First-principles data

formula; symmetry; case; theory; result; observed
ordered K₁.₇₅Na₀.₂₅S; P-43m; -; PET-OMAD-S (machine-learned potential); volume 31.7 Å³ per atom; -
cubic Mg₂Si; -; uniaxial strain ∥ [110]: -2.25%, transverse dimensions constant; DFT-r2SCAN; calculated band gap 0.31 eV; unstrained Mg2Si (antifluorite, Fm-3m): band gap = 0.77 eV (0 K, indirect)